DFT results

Ta-Zn-Al compound Ta2ZnAl [Amm2] by r2SCAN -> per-atom electron population of the occupied Ta(5d) states 4.2, barycentre of the filled part of the Ta 5d band referenced to the Fermi energy -2.08 eV, per-atom electron population of the occupied Zn(3d) states 9.9, barycentre of the filled part of the Zn 3d band referenced to the Fermi energy -7.56 eV, per-atom electron population of the occupied Al(3p) states 2.6, barycentre of the filled part of the Al 3p band referenced to the Fermi energy -3.40 eV
Ti3Rh2Ga3 [P-62m] by r2SCAN -> per-atom electron population of the occupied Ti(3d) states 2.8, barycentre of the filled part of the Ti 3d band referenced to the Fermi energy -2.26 eV, per-atom electron population of the occupied Rh(4d) states 8.3, barycentre of the filled part of the Rh 4d band referenced to the Fermi energy -3.50 eV, per-atom electron population of the occupied Ga(4s) states 1.1, barycentre of the filled part of the Ga 4s band referenced to the Fermi energy -6.70 eV